formula  symmetry  method  refraction index  birefringence Δn  measured
H1 In1 S2  Pmn2_1  r2SCAN, of the electrons alone, at long wavelengths  2.585  0.088  -
F3 Li1 Ra1  Pm-3m  r2SCAN, of the electrons alone, at long wavelengths  1.600  0.000  -
Li1 S2 Sc1  P-3m1  r2SCAN, of the electrons alone, at long wavelengths  2.504  0.332  -
F3 K3 Mo1 O3  R3  r2SCAN, of the electrons alone  1.546  0.070  -
O4 Ti1 Zr1  Cmm2  r2SCAN, of the electrons alone, at long wavelengths  2.302  0.079  O4 Ti1 Zr1 (Pbcn): refractive index = 2.2 (film, at 500 nm)
TiGeO4  P21212  PBEsol, of the electrons alone  2.490  0.121  -
BaZnPF  P4/nmm  r2SCAN, of the electrons alone, at long wavelengths  2.528  0.589  -
Br1 Na1 O2  P2_1/c  r2SCAN, of the electrons alone, at long wavelengths  1.749  0.326  -
CsCl-type KF  -  r2SCAN, of the electrons alone, at long wavelengths  1.453  0.000  KF (carobbiite, Fm-3m): refractive index = 1.362 (at 589 nm)
Ba1 Nb1 O6 V1  Pc  r2SCAN, of the electrons alone, at long wavelengths  2.211  0.164  -
Ca3 Ge5 Mg1 O14  P321  r2SCAN, of the electrons alone, at long wavelengths  1.804  0.016  -
B2 Cs1 Nb1 O6  Cm  r2SCAN, of the electrons alone, at long wavelengths  1.794  0.086  -
Bi2 O3  C2/m  r2SCAN, of the electrons alone, at long wavelengths  2.567  0.373  Bi2 O3 (monoclinic, P21/c): refractive index = 2.45 (at 589 nm, only one index listed)
Al1 In1 O3  R3m  r2SCAN, of the electrons alone  1.915  0.077  -
Ga1 S1  C2/m  r2SCAN, of the electrons alone  2.505  0.459  Ga1 S1 (P63/mmc): refractive index = 2.715 (at 633 nm)
F2 Hg1 O2 Pb2  C2/m  r2SCAN, of the electrons alone, at long wavelengths  2.050  0.171  -